Computed values

Calculations on 3R-Lu2CCl2 with optB86b-vdW yield an E_exf per unit area of 18.0 meV Å⁻².
With DFT-r2SCAN, we obtain for Pr4Y5Pt6 (R3, #146) a V/N of 26 Å³/atom.